Computed values

When Pd(001) on IrO₂(100) (rutile type) is calculated with r2SCAN+rVV10, the W_sep is 2.51 J/m^2, the work of adhesion (capped at twice the metal surface energy) is 2.51 J/m^2, the Young contact angle θY is 79 degrees and the interfacial distance is 1.49 Å.